Computed values

crystal & space group & case & theory & remark & result \\
\hline
(010) monoclinic GeO₂ surface & Cc & 13.4 Å slab & PBEsol & doubtful: the cells may differ in a second way, such as a distortion that only some of them made, so their differences needn't come from the stated change & valence band maximum below the vacuum level 7.48 eV \\
Zr3MnAl3Si2 & P-62m & - & PBEsol & - & mean atomic volume 16.3 Å³/atom \\